Computed values

[DFT (r2SCAN)] Si vacancy near the Si4O5N2/Si(001) interface, 0.6 Å into the Si from interface 2, at a site bonded to 2 O + 2 Si (remark: one site in one model; includes a wider rearrangement of the stack; the carrier is trapped on other atoms nearby; its rebonding leaves an atom further out short of a bond; the same calculation in HSE06 missed its lab check): effective electron correlation energy, U_eff, of the defect in charge state +1 = -0.55 eV
[DFT (r2SCAN)] N on O's site near the interface of amorphous Al2O3 on amorphous InGa3Zn2O8, 0.2 Å into the amorphous InGa3Zn2O8 from interface 1, at a site bonded to 1 Al + 1 Ga + 1 Zn (remark: one site in one model; includes a wider rearrangement of the stack; not converged with the cell's size; the same calculation in HSE06 missed its lab check): effective electron correlation energy, U_eff, of the defect in charge state +1 = -0.56 eV